Task: estimate the r2SCAN result for Fr$_2$MoOCl$_5$ (I4mm).
Answer: lowest optical phonon at the zone centre (negative if imaginary) 24.70 cm⁻¹